Calculated properties

When the (100) face of Ba2Ca3O(O2)4 (#5) is calculated with DFT (r2SCAN), the E_surf is 0.56 J/m2.
We ran r²SCAN+rVV10 on the (001) face of KSnCl3 (#33) and found that its E_surf is 0.16 J/m2.
We ran DFT (r2SCAN) on the (110) face of Cd15SnGe8Si8P32 (#81) and found that its E_surf is 0.72 J/m2.
We ran DFT (r2SCAN) on the (011) face of CuAlMo2O8 (#2) and found that its E_surf is 0.33 J/m2.
When the (320) face of orthorhombic ZnSiN2 (#33) is calculated with DFT (r2SCAN) (remark: may be polar), the E_surf is 2.36 J/m2.
When the (001) face of Zr2OsPd2Cd2 (#139) is calculated with DFT (r2SCAN), the E_surf is 0.75 J/m2.
We ran DFT (r2SCAN) on the (010) face of Bi5Ti2Ta15Nb2O54 (#1) (remark: perhaps lowered by a distortion) and found that its E_surf is 0.81 J/m2.
We ran DFT (r2SCAN) on the (210) face of Hf2V2Si3 (#14) and found that its E_surf is 2.38 J/m2.